How well do first-principles methods describe Ca3(BO3)2 (R-3c)?

Density. Calculations give 3.09 g/cm³ with PBE0, 3.17 g/cm³ with r2SCAN+rVV10, 3.14 g/cm³ with r2SCANh, 3.16 g/cm³ with r2SCAN0 and 3.12 g/cm³ with r2SCAN meta-GGA. In the lab it is 3.1 g/cm³ (takedaite, measured specific gravity) and 3.11 g/cm³ (takedaite, calculated from cell, X-ray).